First-principles data

HSE06 hybrid DFT predicts that the complex formed by a N vacancy and Mg at the Al position in 2H-aluminum nitride (charge -1, spin 1/2, about Cs symmetry, nucleus: Al with 3 N at 1.90 Å, with the most spin) (remark: the sign means little, as η is near 1) has a quadrupole coupling eQVzz/h of ²⁷Al of 3.09 MHz and a field-gradient asymmetry η of 0.91.
HSE06 hybrid DFT predicts that the complex formed by a Cu interstitial and N at the O position in alpha-alumina (charge +2, spin 1, about C1 symmetry, nucleus: Al with 5 O at 1.83 to 1.99 Å and 1 N at 2.03 Å, 3.65 Å from the atom with the most spin) has a quadrupole coupling eQVzz/h of ²⁷Al of -3.78 MHz, a field-gradient asymmetry η of 0.57, a net spin on the atom (in its Voronoi cell) of 0.012 electrons, a net s spin on the atom (in its PAW sphere) of 0.001 electrons, a net p spin on the atom (in its PAW sphere) of 0.004 electrons and a net d spin on the atom (in its PAW sphere) of 0.003 electrons.